Simulation summary

Task: estimate the r2SCAN+rVV10 result for rhombohedral CaNiCo2O6 (R-3, No. 148).
Answer: shear modulus 71 GPa and Young's modulus 181 GPa

Q: What does DFT (r2SCAN) give for tetragonal MgInAlS4 (I-4, No. 82)?
A: The shear modulus is 20 GPa.

Q: What does DFT (r2SCAN) give for hexagonal beryllium telluride (P6_3mc, No. 186)?
A: The shear modulus is 43 GPa and the Young's modulus is 103 GPa.

Q: What does r2SCAN+rVV10 give for (SF3)(BF4) (P23)?
A: The shear modulus is 3 GPa and the Young's modulus is 7 GPa.

Task: estimate the DFT (r2SCAN) result for cubic TiRuTe (F-43m, No. 216).
Answer: shear modulus 59 GPa and Young's modulus 159 GPa

Q: What does DFT (r2SCAN) give for Laves phase Mg2Ir3Si?
A: The shear modulus is 71 GPa and the Young's modulus is 189 GPa.

Task: estimate the DFT (r2SCAN) result for marcasite-type ruthenium diantimonide.
Answer: shear modulus 88 GPa and Young's modulus 215 GPa

Q: What does DFT (PBEsol) give for BaGa3AlThN6 (P1)?
A: The shear modulus is 54 GPa and the Young's modulus is 143 GPa.

Q: What does r2SCAN+U give for monoclinic LaCuO3 (C2/m, No. 12)?
A: The shear modulus is 51 GPa and the Young's modulus is 133 GPa.

Task: estimate the DFT (r2SCAN) result for monoclinic Sm2GeO5 (C2/c, No. 15).
Answer: shear modulus 50 GPa and Young's modulus 122 GPa

Task: estimate the r2SCAN+rVV10 result for K4Pd (Cmcm).
Answer: shear modulus 3 GPa and Young's modulus 8 GPa

Task: estimate the DFT (r2SCAN) result for orthorhombic Li2TaNbO4 (Pmma, No. 51).
Answer: shear modulus 114 GPa and Young's modulus 280 GPa